With HSE06+rVV10 on r2SCAN+rVV10 geometries, we obtain for lone Ga atom on a one-layer-thick, defect-free h-BN membrane without a substrate (remark: not checked against measurements) an E_b for penetration through the sheet, from the landing site of 7.45 eV.

Calculations on one tungsten atom on an unsupported 1H-MoS2 monolayer with a pair of sulfur vacancies stacked directly above one another in the two faces with HSE06+rVV10 on r2SCAN+rVV10 geometries (remark: not checked against measurements; leaving the opening costs more) yield an E_b for penetration through the sheet, from the landing site of 2.77 eV.

Calculations on one Ni atom on a free-standing trigonal-prismatic (1H) WSe2 monolayer missing one Se atom from its upper face with rev-vdW-DF2 on r2SCAN+rVV10 geometries (remark: not checked against measurements; the path crosses beside the opening) yield a through-sheet diffusion barrier from above, starting at the landing site of 2.94 eV and a penetration barrier from below, relative to the landing site of 1.19 eV.

Calculations on single Ru atom on suspended pristine single-layer 1H-WSe2, 6% biaxial tension applied with RPBE on r2SCAN+rVV10 geometries (remark: not checked against measurements; a trap on the path costs more to leave) yield an E_b for penetration through the sheet, from the landing site of 0.12 eV.

With RPBE on r2SCAN+rVV10 geometries, we obtain for lone sodium atom on a free-standing one-layer 1H-MoS2 membrane with a top-side S vacancy dimer (remark: not checked against measurements) a through-sheet diffusion barrier from above, starting at the landing site of 6.73 eV and a penetration barrier from below, relative to the landing site of 6.48 eV.

Calculations on one Cu atom on free-standing pristine graphene, at 4% biaxial tension with r2SCAN+rVV10 (remark: not checked against measurements) yield an E_b for penetration through the sheet, from the landing site of 6.72 eV.

With rev-vdW-DF2 on r2SCAN+rVV10 geometries, we obtain for one Cd adatom on free-standing graphene with a H-saturated four-atom hole (one C and its three neighbours removed), one H per each of 6 edge atoms (remark: not checked against measurements; assumes that the spin changes freely) an E_b for penetration through the sheet, from the landing site of 2.52 eV.

Calculations on an isolated Ir atom on suspended single-layer h-BN containing a V_B, strained 2% biaxially in tension with rev-vdW-DF2 on r2SCAN+rVV10 geometries (remark: not checked against measurements; leaving the opening costs more) yield an E_b for penetration through the sheet, from the landing site of 1.68 eV.

With RPBE on r2SCAN+rVV10 geometries, we obtain for Ga adatom on free-standing graphene with a divacancy having 4 edge C atoms substituted by O (remark: not checked against measurements) an E_b for penetration through the sheet, from the landing site of 1.77 eV.

Calculations on single Sb atom on unsupported 1H-phase MoSe2 monolayer with one Mo atom removed with HSE06+rVV10 on r2SCAN+rVV10 geometries (remark: not checked against measurements; the top is a crossing of two electronic states; a trap on the path costs more to leave; assumes that the spin changes freely; leaving the opening costs more) yield an E_b for penetration through the sheet, from the landing site of 1.09 eV.

Calculations on one Au atom on free-standing intact monolayer h-BN under 6% biaxial tension with RPBE on r2SCAN+rVV10 geometries (remark: not checked against measurements) yield an E_b for penetration through the sheet, from the landing site of 6.00 eV.

With r2SCAN+rVV10, we obtain for Ni single atom on pristine GaSe monolayer, free-standing (remark: not checked against measurements; a trap on the path costs more to leave) an E_b for penetration through the sheet, from the landing site of 0.66 eV.

With r2SCAN+rVV10, we obtain for Sn adatom on a free-standing GaS monolayer containing a single top-layer S vacancy (remark: not checked against measurements; from below, a trap on the path costs more to leave; assumes that the spin changes freely) a through-sheet diffusion barrier from above, starting at the landing site of 2.91 eV and a penetration barrier from below, relative to the landing site of 1.46 eV.

Calculations on one K atom on free-standing graphene with a divacancy whose 4 rim atoms are each terminated by one H with rev-vdW-DF2 on r2SCAN+rVV10 geometries (remark: not checked against measurements) yield an E_b for penetration through the sheet, from the landing site of 4.33 eV.

Calculations on single Ga atom on S-deficient freestanding monolayer 1T-TiS2, one S atom removed from the top surface with rev-vdW-DF2 on r2SCAN+rVV10 geometries (remark: not checked against measurements) yield a through-sheet diffusion barrier from above, starting at the landing site of 2.35 eV and a penetration barrier from below, relative to the landing site of 2.35 eV.

With RPBE on r2SCAN+rVV10 geometries, we obtain for single Fe atom on freestanding h-BN monolayer with a 21.8° tilt grain boundary of pentagon-heptagon (5-7) pairs containing N-N bonds (remark: not checked against measurements; a trap on the path costs more to leave; from below, a trap on the path costs more to leave) a through-sheet diffusion barrier from above, starting at the landing site of 0.82 eV and a penetration barrier from below, relative to the landing site of 1.01 eV.

With HSE06+rVV10 on r2SCAN+rVV10 geometries, we obtain for lone silver atom on a free-standing one-layer 1H-MoS2 membrane with a top-side S vacancy dimer (remark: not checked against measurements) a through-sheet diffusion barrier from above, starting at the landing site of 5.43 eV and a penetration barrier from below, relative to the landing site of 4.09 eV.

Calculations on one ruthenium atom on an unsupported 1H-MoS2 monolayer with a pair of sulfur vacancies stacked directly above one another in the two faces with r2SCAN+rVV10 (remark: not checked against measurements) yield an E_b for penetration through the sheet, from the landing site of 2.73 eV.

With HSE06+rVV10 on r2SCAN+rVV10 geometries, we obtain for one V atom on free-standing graphene with a Stone-Wales defect (remark: not checked against measurements; assumes that the spin changes freely) an E_b for penetration through the sheet, from the landing site of 3.54 eV.

With rev-vdW-DF2 on r2SCAN+rVV10 geometries, we obtain for single Re atom on freestanding 1H-phase MoS2 monolayer with both S atoms removed from each of two neighbouring columns (remark: not checked against measurements; a trap on the path costs more to leave; leaving the opening costs more) an E_b for penetration through the sheet, from the landing site of 1.50 eV.

With HSE06+rVV10 on r2SCAN+rVV10 geometries, we obtain for one Pt atom on free-standing intact monolayer h-BN under 6% biaxial tension (remark: not checked against measurements) an E_b for penetration through the sheet, from the landing site of 3.53 eV.

Calculations on individual W atom on a free-standing graphene membrane with one C vacancy, its 3 undercoordinated neighbours replaced by N with RPBE on r2SCAN+rVV10 geometries (remark: not checked against measurements; a trap on the path costs more to leave; leaving the opening costs more) yield an E_b for penetration through the sheet, from the landing site of 2.21 eV.

Calculations on K adatom on free-standing O-doped 1H-MoS2 monolayer (one upper-face S replaced by O) with RPBE on r2SCAN+rVV10 geometries (remark: not checked against measurements) yield a through-sheet diffusion barrier from above, starting at the landing site of 10.42 eV and a penetration barrier from below, relative to the landing site of 10.06 eV.

Calculations on one Sn atom on a free-standing pristine TaS2 monolayer with the trigonal prismatic 1H structure with rev-vdW-DF2 (remark: not checked against measurements) yield an E_b for penetration through the sheet, from the landing site of 5.87 eV.

With HSE06+rVV10 on r2SCAN+rVV10 geometries, we obtain for one Ir atom on a defect-free, freestanding hexagonal SiO2 bilayer (remark: not checked against measurements; the top is a crossing of two electronic states; a trap on the path costs more to leave; assumes that the spin changes freely) an E_b for penetration through the sheet, from the landing site of 0.48 eV.

With rev-vdW-DF2 on r2SCAN+rVV10 geometries, we obtain for one Re adatom on freestanding monolayer h-BN with a ring vacancy of six atoms whose 6 edge atoms each bear one H (remark: not checked against measurements; the path didn't fully converge; a trap on the path costs more to leave; this method shows no barrier at that structure) an E_b for penetration through the sheet, from the landing site of -0.06 eV.

With HSE06+rVV10 on r2SCAN+rVV10 geometries, we obtain for one Li atom on free-standing monolayer 1H-MoS2 with two S vacancies, one in each face and as close as they can be, at 4% biaxial tension (remark: not checked against measurements) an E_b for penetration through the sheet, from the landing site of 1.76 eV.

Calculations on one Ru atom on free-standing pristine graphene sheet under 6% biaxial tension with rev-vdW-DF2 on r2SCAN+rVV10 geometries (remark: not checked against measurements) yield an E_b for penetration through the sheet, from the landing site of 3.57 eV.

Calculations on Bi (single atom) / free-standing pristine 1L 1T-SnS2 with rev-vdW-DF2 on r2SCAN+rVV10 geometries (remark: not checked against measurements) yield an E_b for penetration through the sheet, from the landing site of 3.10 eV and a barrier to cross the sheet from its most stable binding site of 3.65 eV.

With HSE06+rVV10 on r2SCAN+rVV10 geometries, we obtain for Cr adatom on a free-standing InSe monolayer containing a single top-layer Se vacancy (remark: not checked against measurements; a trap on the path costs more to leave; from below, a trap on the path costs more to leave) a through-sheet diffusion barrier from above, starting at the landing site of 0.84 eV and a penetration barrier from below, relative to the landing site of 0.32 eV.

Calculations on one gallium atom on an unsupported 1H-MoS2 monolayer with a pair of sulfur vacancies stacked directly above one another in the two faces with RPBE on r2SCAN+rVV10 geometries (remark: not checked against measurements) yield an E_b for penetration through the sheet, from the landing site of 3.32 eV.

With HSE06+rVV10 on r2SCAN+rVV10 geometries, we obtain for Rh adatom on free-standing O-doped 1H-MoS2 monolayer (one upper-face S replaced by O) (remark: not checked against measurements) a through-sheet diffusion barrier from above, starting at the landing site of 3.36 eV and a penetration barrier from below, relative to the landing site of 3.61 eV.